Relaxed structures from a DFT study of interstitial H at the 90° Shockley partial in Ge (Fd-3m)

They can include metastable forms and reference structures, such as a clean host or a free molecule. Learned potentials proposed many of the starting structures, and made any amorphous part.

The defect in the dipole's cell (Ge576H, charge -1), relaxed in r2SCAN:
577
Lattice="19.6666 -19.7399 -0.006 21.9507 19.7399 -0.0039 0 0 16.0607" pbc="T T T"
Ge 17.189 -13.558 0.033
Ge 24.105 -13.561 0.037
Ge 19.499 -12.738 0.029
Ge 26.371 -12.691 0.031
Ge 12.453 -10.291 0.023
Ge 7.799 -6.951 0.047
Ge 10.13 -6.044 0.043
Ge 32.095 3.455 0.009
Ge 32.083 5.999 0.014
Ge 34.407 6.942 0.027
Ge 27.413 9.452 -0.003
Ge 22.744 10.283 -0.006
Ge 29.754 10.284 0.023
Ge 15.827 12.714 0.031
Ge 22.71 12.746 0.03
Ge 18.098 13.575 0.032
Ge 25.023 13.566 0.04
Ge 21.94 -16.857 0.086
Ge 17.29 -16.021 0.067
Ge 10.119 -3.52 0.067
Ge 33.126 -2.97 0.115
Ge 5.277 -2.871 0.104
Ge 36.931 2.886 0.071
Ge 9.041 3.03 0.115
Ge 4.541 3.727 0.093
Ge 18.002 16.028 0.074
Ge 24.921 16.027 0.08
Ge 20.273 16.867 0.081
Ge 39.634 -0.409 0.155
Ge 2.593 0.422 0.181
Ge 37.275 0.423 0.2
Ge 4.946 -0.41 0.255
Ge 32.347 -0.649 0.489
Ge 9.49 0.652 0.543
Ge 11.863 0.67 1.495
Ge 30.146 -0.683 1.695
Ge 16.441 -0.414 1.775
Ge 18.798 0.414 1.846
Ge 25.689 0.426 1.84
Ge 29.772 -10.223 1.947
Ge 27.493 -6.217 1.939
Ge 27.529 -3.791 1.915
Ge 20.763 -3.703 1.917
Ge 13.726 -3.63 1.9
Ge 29.82 -3.079 1.904
Ge 16.128 -2.864 1.9
Ge 23.092 -2.862 1.916
Ge 23.348 -0.406 1.874
Ge 19.095 2.867 1.901
Ge 26.059 2.871 1.918
Ge 12.307 3.051 1.867
Ge 28.466 3.641 1.923
Ge 21.429 3.708 1.916
Ge 14.62 3.758 1.885
Ge 14.677 6.198 1.927
Ge 16.977 7.003 1.949
Ge 10.12 7.103 1.944
Ge 13.665 -13.597 2.045
Ge 20.662 -13.568 2.043
Ge 15.991 -12.752 2.034
Ge 22.952 -12.74 2.038
Ge 15.968 -10.278 2.002
Ge 22.907 -10.288 1.998
Ge 18.297 -9.458 1.993
Ge 25.194 -9.45 1.99
Ge 11.287 -9.428 2.032
Ge 32.08 -7.093 1.952
Ge 18.328 -6.992 1.956
Ge 25.201 -7.012 1.956
Ge 11.302 -6.917 2.038
Ge 20.656 -6.165 1.952
Ge 34.346 -6.232 2.038
Ge 13.66 -6.116 1.956
Ge 28.541 6.122 1.969
Ge 21.541 6.171 1.952
Ge 30.911 6.895 2.015
Ge 23.872 6.996 1.961
Ge 16.996 9.45 1.986
Ge 30.922 9.412 2.025
Ge 23.906 9.461 1.997
Ge 12.43 10.236 1.956
Ge 19.288 10.289 1.995
Ge 26.237 10.278 2.009
Ge 19.248 12.746 2.033
Ge 26.213 12.751 2.042
Ge 21.543 13.571 2.043
Ge 18.48 -16.851 2.083
Ge 20.771 -16.023 2.084
Ge 6.588 -6.149 2.059
Ge 34.278 -3.799 2.083
Ge 6.509 -3.673 2.098
Ge 36.506 -2.883 2.079
Ge 8.827 -2.769 2.113
Ge 33.368 2.742 2.072
Ge 5.691 2.894 2.111
Ge 35.684 3.666 2.069
Ge 7.912 3.825 2.11
Ge 7.851 6.256 2.05
Ge 21.437 16.028 2.082
Ge 23.729 16.855 2.094
Ge 1.477 -0.42 2.179
Ge 36.077 -0.44 2.19
Ge 40.746 0.426 2.157
Ge 6.056 0.443 2.286
Ge 33.653 0.279 2.35
Ge 8.435 -0.326 2.478
Ge 12.929 -0.311 3.579
Ge 29.157 0.323 3.713
Ge 26.794 -0.421 3.829
Ge 15.325 0.427 3.758
Ge 28.62 -7.03 3.947
Ge 30.935 -6.325 3.948
Ge 30.924 -3.926 3.917
Ge 17.274 -3.7 3.916
Ge 24.195 -3.695 3.932
Ge 19.632 -2.875 3.922
Ge 26.507 -2.875 3.914
Ge 12.558 -2.761 3.898
Ge 19.904 -0.419 3.868
Ge 22.249 0.428 3.886
Ge 29.621 2.766 3.924
Ge 15.668 2.874 3.885
Ge 22.556 2.882 3.924
Ge 17.986 3.699 3.912
Ge 24.917 3.708 3.931
Ge 11.259 3.935 3.9
Ge 11.262 6.337 3.939
Ge 13.577 7.038 3.942
Ge 17.182 -13.565 4.047
Ge 19.494 -12.742 4.043
Ge 26.372 -12.691 4.047
Ge 12.452 -10.29 4.038
Ge 19.458 -10.28 4.007
Ge 26.335 -10.259 4.001
Ge 14.79 -9.454 4.006
Ge 21.768 -9.452 4
Ge 28.625 -9.446 3.959
Ge 14.82 -6.968 3.969
Ge 21.794 -6.991 3.966
Ge 17.173 -6.167 3.959
Ge 24.101 -6.154 3.96
Ge 32.08 3.508 4.048
Ge 32.07 6.033 4.044
Ge 18.09 6.159 3.951
Ge 25.026 6.174 3.967
Ge 34.403 6.943 4.046
Ge 20.401 6.996 3.963
Ge 27.381 6.973 3.98
Ge 13.577 9.456 3.963
Ge 20.431 9.457 3.998
Ge 27.412 9.456 4.014
Ge 15.866 10.272 3.999
Ge 22.744 10.283 4.009
Ge 29.755 10.281 4.034
Ge 15.828 12.706 4.041
Ge 22.71 12.745 4.044
Ge 18.096 13.574 4.045
Ge 21.941 -16.858 4.098
Ge 17.282 -16.026 4.081
Ge 24.106 -13.561 4.052
Ge 7.801 -6.953 4.059
Ge 10.13 -6.044 4.057
Ge 10.12 -3.521 4.081
Ge 33.146 -3.01 4.106
Ge 5.278 -2.871 4.117
Ge 36.924 2.871 4.083
Ge 9.042 3.029 4.129
Ge 4.542 3.727 4.107
Ge 25.023 13.565 4.055
Ge 17.993 16.027 4.084
Ge 24.922 16.026 4.093
Ge 20.266 16.865 4.093
Ge 39.601 -0.414 4.152
Ge 2.595 0.422 4.19
Ge 37.227 0.405 4.177
Ge 4.948 -0.41 4.267
Ge 32.683 -0.628 4.497
Ge 9.493 0.652 4.556
Ge 11.863 0.67 5.509
Ge 30.333 -0.653 5.578
Ge 16.439 -0.413 5.795
Ge 20.763 -3.702 5.936
Ge 27.579 -3.744 5.924
Ge 13.726 -3.629 5.916
Ge 29.893 -3.039 5.909
Ge 16.127 -2.863 5.917
Ge 23.092 -2.86 5.936
Ge 23.368 -0.406 5.89
Ge 18.796 0.416 5.87
Ge 25.719 0.422 5.858
Ge 19.094 2.869 5.919
Ge 26.064 2.871 5.934
Ge 12.307 3.052 5.883
Ge 28.47 3.638 5.942
Ge 21.428 3.71 5.936
Ge 14.619 3.758 5.902
Ge 14.677 6.198 5.945
Ge 15.995 -12.748 6.049
Ge 15.969 -10.274 6.018
Ge 22.916 -10.277 6.012
Ge 29.774 -10.223 5.964
Ge 18.297 -9.456 6.009
Ge 11.287 -9.425 6.047
Ge 25.206 -9.433 6.005
Ge 32.081 -7.086 5.964
Ge 18.329 -6.991 5.972
Ge 25.224 -6.989 5.971
Ge 20.657 -6.164 5.969
Ge 27.523 -6.183 5.952
Ge 34.352 -6.239 6.05
Ge 13.66 -6.115 5.972
Ge 28.54 6.122 5.985
Ge 21.54 6.172 5.968
Ge 30.902 6.916 6.041
Ge 16.978 7.001 5.964
Ge 23.872 6.997 5.98
Ge 10.122 7.104 5.96
Ge 16.998 9.446 6
Ge 30.918 9.426 6.046
Ge 23.906 9.462 6.013
Ge 12.431 10.241 5.97
Ge 19.289 10.289 6.01
Ge 26.237 10.278 6.026
Ge 19.249 12.745 6.045
Ge 18.483 -16.85 6.093
Ge 20.774 -16.02 6.096
Ge 13.67 -13.59 6.061
Ge 20.665 -13.563 6.056
Ge 22.957 -12.732 6.052
Ge 11.302 -6.915 6.053
Ge 6.588 -6.149 6.072
Ge 34.285 -3.807 6.099
Ge 6.511 -3.673 6.11
Ge 36.514 -2.884 6.098
Ge 8.828 -2.769 6.127
Ge 40.74 0.425 6.148
Ge 33.379 2.769 6.092
Ge 5.694 2.895 6.125
Ge 35.699 3.675 6.082
Ge 7.913 3.826 6.125
Ge 7.852 6.257 6.066
Ge 26.213 12.751 6.057
Ge 21.544 13.571 6.055
Ge 21.439 16.028 6.092
Ge 23.731 16.856 6.106
Ge 1.474 -0.419 6.181
Ge 36.158 -0.43 6.236
Ge 6.064 0.444 6.295
Ge 33.771 0.324 6.431
Ge 8.439 -0.325 6.49
Ge 12.923 -0.31 7.594
Ge 29.305 0.305 7.693
Ge 26.891 -0.413 7.82
Ge 15.318 0.428 7.773
Ge 30.947 -3.909 7.942
Ge 17.276 -3.697 7.932
Ge 24.219 -3.684 7.942
Ge 19.634 -2.872 7.939
Ge 26.538 -2.859 7.927
Ge 12.555 -2.76 7.914
Ge 19.918 -0.417 7.885
Ge 22.271 0.427 7.904
Ge 29.65 2.765 7.934
Ge 15.666 2.874 7.901
Ge 22.562 2.883 7.941
Ge 17.984 3.702 7.929
Ge 24.924 3.705 7.95
Ge 11.258 3.935 7.916
Ge 19.465 -10.273 8.021
Ge 26.341 -10.251 8.016
Ge 14.794 -9.448 8.021
Ge 21.776 -9.444 8.015
Ge 28.63 -9.436 7.974
Ge 14.822 -6.964 7.984
Ge 21.805 -6.983 7.98
Ge 28.63 -7.016 7.964
Ge 30.944 -6.311 7.963
Ge 17.175 -6.164 7.974
Ge 24.115 -6.143 7.974
Ge 18.088 6.162 7.969
Ge 25.027 6.172 7.984
Ge 11.262 6.337 7.956
Ge 13.576 7.043 7.958
Ge 20.4 6.997 7.979
Ge 27.383 6.968 7.999
Ge 13.576 9.462 7.98
Ge 20.432 9.457 8.013
Ge 27.413 9.454 8.03
Ge 15.868 10.269 8.012
Ge 22.744 10.283 8.024
Ge 21.946 -16.854 8.109
Ge 17.298 -16.017 8.093
Ge 17.192 -13.556 8.061
Ge 24.111 -13.556 8.065
Ge 19.502 -12.734 8.057
Ge 26.376 -12.685 8.061
Ge 12.455 -10.282 8.053
Ge 7.798 -6.945 8.076
Ge 10.129 -6.042 8.073
Ge 10.118 -3.519 8.097
Ge 33.174 -3.011 8.127
Ge 5.28 -2.872 8.13
Ge 36.943 2.88 8.097
Ge 9.04 3.03 8.145
Ge 32.093 3.529 8.064
Ge 4.546 3.731 8.12
Ge 32.078 6.05 8.058
Ge 34.411 6.954 8.061
Ge 29.751 10.292 8.051
Ge 15.835 12.702 8.055
Ge 22.711 12.745 8.057
Ge 18.103 13.571 8.059
Ge 25.024 13.565 8.069
Ge 18.006 16.024 8.099
Ge 24.924 16.026 8.106
Ge 20.278 16.864 8.106
Ge 39.653 -0.411 8.168
Ge 2.609 0.425 8.187
Ge 37.304 0.421 8.204
Ge 4.956 -0.41 8.273
Ge 32.74 -0.628 8.533
Ge 9.488 0.651 8.574
Ge 11.859 0.669 9.527
Ge 30.404 -0.627 9.653
Ge 16.436 -0.412 9.805
Ge 20.776 -3.696 9.947
Ge 27.6 -3.726 9.944
Ge 13.724 -3.628 9.93
Ge 29.917 -3.014 9.934
Ge 16.125 -2.862 9.931
Ge 23.111 -2.854 9.947
Ge 23.419 -0.403 9.897
Ge 18.792 0.417 9.876
Ge 25.796 0.414 9.869
Ge 19.095 2.869 9.933
Ge 26.083 2.867 9.948
Ge 12.306 3.051 9.899
Ge 21.428 3.711 9.949
Ge 14.618 3.759 9.917
Ge 15.976 -10.266 10.032
Ge 22.923 -10.269 10.027
Ge 29.776 -10.217 9.979
Ge 18.304 -9.449 10.023
Ge 25.213 -9.424 10.02
Ge 32.082 -7.072 9.986
Ge 18.336 -6.984 9.986
Ge 25.234 -6.979 9.986
Ge 20.665 -6.158 9.982
Ge 27.534 -6.167 9.969
Ge 13.659 -6.113 9.986
Ge 28.49 3.623 9.96
Ge 28.549 6.112 10
Ge 14.677 6.199 9.96
Ge 21.54 6.173 9.983
Ge 16.976 7.007 9.982
Ge 23.872 6.997 9.995
Ge 10.122 7.108 9.975
Ge 16.995 9.454 10.021
Ge 23.906 9.463 10.029
Ge 12.431 10.252 9.987
Ge 19.29 10.286 10.025
Ge 26.237 10.278 10.041
Ge 18.5 -16.842 10.104
Ge 20.787 -16.012 10.109
Ge 13.682 -13.578 10.075
Ge 20.674 -13.555 10.07
Ge 16.006 -12.738 10.063
Ge 22.965 -12.725 10.067
Ge 11.288 -9.42 10.062
Ge 11.302 -6.911 10.068
Ge 34.361 -6.243 10.062
Ge 6.587 -6.147 10.091
Ge 34.309 -3.817 10.114
Ge 6.508 -3.672 10.128
Ge 36.533 -2.883 10.11
Ge 8.826 -2.769 10.144
Ge 40.807 0.438 10.145
Ge 33.399 2.792 10.097
Ge 5.69 2.896 10.141
Ge 35.717 3.689 10.093
Ge 7.911 3.828 10.14
Ge 7.852 6.26 10.081
Ge 30.904 6.93 10.051
Ge 30.918 9.436 10.057
Ge 19.253 12.74 10.06
Ge 26.212 12.752 10.074
Ge 21.548 13.569 10.07
Ge 21.445 16.024 10.106
Ge 23.737 16.855 10.119
Ge 1.516 -0.417 10.187
Ge 36.221 -0.422 10.236
Ge 6.052 0.443 10.314
Ge 33.856 0.359 10.424
Ge 8.431 -0.326 10.509
Ge 12.924 -0.311 11.61
Ge 29.382 0.272 11.827
Ge 15.32 0.427 11.787
Ge 17.278 -3.696 11.943
Ge 19.636 -2.871 11.947
Ge 12.555 -2.761 11.93
Ge 26.547 -2.847 11.948
Ge 19.918 -0.417 11.884
Ge 26.933 -0.406 11.867
Ge 22.27 0.426 11.895
Ge 15.667 2.873 11.915
Ge 22.564 2.881 11.95
Ge 17.984 3.701 11.942
Ge 11.258 3.936 11.931
Ge 19.47 -10.267 12.035
Ge 26.343 -10.247 12.032
Ge 14.797 -9.443 12.035
Ge 21.78 -9.439 12.029
Ge 28.632 -9.429 11.99
Ge 14.824 -6.96 11.998
Ge 21.809 -6.979 11.994
Ge 28.634 -7.008 11.981
Ge 30.946 -6.287 11.985
Ge 17.177 -6.162 11.987
Ge 24.119 -6.139 11.989
Ge 30.962 -3.881 11.973
Ge 24.228 -3.68 11.957
Ge 29.662 2.754 11.962
Ge 24.927 3.702 11.957
Ge 18.089 6.161 11.983
Ge 25.029 6.169 11.996
Ge 11.262 6.338 11.97
Ge 13.576 7.044 11.972
Ge 20.4 6.998 11.994
Ge 27.386 6.965 12.01
Ge 13.576 9.464 11.994
Ge 20.431 9.458 12.03
Ge 27.414 9.451 12.044
Ge 15.865 10.283 12.035
Ge 22.744 10.284 12.04
Ge 21.942 -16.854 12.13
Ge 17.314 -16.006 12.105
Ge 24.11 -13.555 12.082
Ge 17.203 -13.546 12.074
Ge 19.511 -12.727 12.071
Ge 26.376 -12.683 12.077
Ge 12.459 -10.276 12.066
Ge 7.798 -6.949 12.093
Ge 10.129 -6.043 12.089
Ge 10.117 -3.519 12.113
Ge 33.201 -2.995 12.128
Ge 5.278 -2.87 12.149
Ge 36.965 2.893 12.106
Ge 32.092 3.563 12.052
Ge 4.544 3.731 12.138
Ge 32.081 6.071 12.062
Ge 34.419 6.963 12.074
Ge 29.753 10.286 12.07
Ge 15.828 12.72 12.085
Ge 22.71 12.746 12.076
Ge 18.106 13.566 12.073
Ge 25.023 13.567 12.086
Ge 18.013 16.015 12.111
Ge 24.922 16.028 12.124
Ge 20.286 16.862 12.119
Ge 39.731 -0.408 12.151
Ge 2.594 0.424 12.222
Ge 37.424 0.444 12.158
Ge 9.04 3.03 12.16
Ge 4.946 -0.409 12.3
Ge 32.739 -0.61 12.429
Ge 9.486 0.652 12.589
Ge 11.859 0.67 13.541
Ge 16.442 -0.413 13.818
Ge 13.726 -3.629 13.945
Ge 16.128 -2.863 13.944
Ge 30.49 -0.598 13.865
Ge 23.377 -0.406 13.9
Ge 18.8 0.415 13.887
Ge 25.731 0.413 13.858
Ge 19.096 2.868 13.946
Ge 12.306 3.051 13.913
Ge 14.618 3.759 13.931
Ge 15.982 -10.256 14.046
Ge 22.921 -10.271 14.042
Ge 29.776 -10.217 13.993
Ge 18.308 -9.444 14.038
Ge 25.211 -9.425 14.035
Ge 32.081 -7.07 14
Ge 18.335 -6.982 14
Ge 25.233 -6.978 14.002
Ge 20.662 -6.158 13.996
Ge 27.533 -6.162 13.986
Ge 13.661 -6.115 14.002
Ge 20.769 -3.698 13.959
Ge 27.608 -3.717 13.962
Ge 29.925 -2.99 13.972
Ge 23.099 -2.858 13.956
Ge 34.152 0.478 14.009
Ge 33.439 2.849 14.038
Ge 26.074 2.861 13.96
Ge 28.482 3.624 13.97
Ge 21.43 3.709 13.96
Ge 28.546 6.11 14.014
Ge 14.677 6.199 13.973
Ge 21.541 6.171 13.997
Ge 16.977 7.005 13.995
Ge 23.873 6.995 14.007
Ge 10.122 7.108 13.989
Ge 16.996 9.451 14.034
Ge 23.906 9.461 14.043
Ge 12.433 10.253 13.999
Ge 19.289 10.289 14.042
Ge 18.487 -16.846 14.127
Ge 20.777 -16.017 14.13
Ge 20.669 -13.559 14.088
Ge 13.701 -13.549 14.089
Ge 16.02 -12.722 14.077
Ge 22.961 -12.728 14.083
Ge 11.289 -9.426 14.079
Ge 11.302 -6.915 14.084
Ge 34.35 -6.205 14.094
Ge 6.587 -6.148 14.106
Ge 6.508 -3.672 14.144
Ge 36.533 -2.895 14.115
Ge 35.745 3.731 14.102
Ge 7.853 6.26 14.096
Ge 30.908 6.909 14.074
Ge 30.921 9.422 14.078
Ge 26.237 10.277 14.054
Ge 19.25 12.744 14.081
Ge 26.212 12.751 14.088
Ge 21.544 13.573 14.089
Ge 21.441 16.03 14.128
Ge 23.733 16.857 14.14
Ge 34.277 -3.764 14.16
Ge 8.826 -2.769 14.159
Ge 1.484 -0.417 14.226
Ge 36.392 -0.428 14.167
Ge 40.757 0.43 14.201
Ge 5.691 2.896 14.157
Ge 7.912 3.828 14.156
Ge 6.054 0.444 14.333
Ge 8.432 -0.325 14.525
H 33.527 0.178 15.462
Ge 12.927 -0.31 15.624
Ge 29.132 0.302 15.781
Ge 15.324 0.427 15.801
Ge 12.557 -2.761 15.944
Ge 19.913 -0.419 15.904
Ge 26.773 -0.423 15.881
Ge 22.261 0.426 15.914
Ge 15.668 2.873 15.93
Ge 11.258 3.936 15.946
Ge 26.334 -10.259 16.047
Ge 21.771 -9.45 16.045
Ge 28.622 -9.446 16.003
Ge 14.821 -6.967 16.014
Ge 21.796 -6.99 16.009
Ge 28.616 -7.031 15.995
Ge 30.929 -6.328 16.004
Ge 17.174 -6.166 16.003
Ge 24.103 -6.154 16.004
Ge 30.93 -3.935 15.989
Ge 17.276 -3.699 15.959
Ge 24.2 -3.697 15.97
Ge 19.635 -2.874 15.963
Ge 26.51 -2.874 15.96
Ge 29.619 2.741 15.981
Ge 22.56 2.88 15.966
Ge 17.986 3.699 15.956
Ge 24.922 3.703 15.969
Ge 18.09 6.159 15.997
Ge 25.028 6.17 16.01
Ge 11.262 6.338 15.984
Ge 13.577 7.042 15.985
Ge 20.401 6.996 16.008
Ge 27.384 6.968 16.022
Ge 13.576 9.461 16.007
Ge 20.432 9.457 16.045
Ge 15.864 10.278 16.045
Ge 19.462 -10.276 16.051
Ge 14.793 -9.452 16.051
